Calculated properties

Crystal; Case; Theory; Remark; Shortest Rh-Rh bond distance [Å]; Maximum bond distance r_max(Rh–Rh) [Å]; Rh–F(ads) bond length [Å]
bare (111)-oriented rhodium surface; "surface Rh atom (bonded to 9 Rh, and to F of the adsorbate; level with the adsorbate-free surface's top heavy atom; one of 8 alike) beside reacted NF3 (split into N (on Rh) and 3 × F (on Rh)), 1.01 nm⁻² coverage"; r2SCAN+rVV10; other products may be lower; 2.59; 2.74; 2.23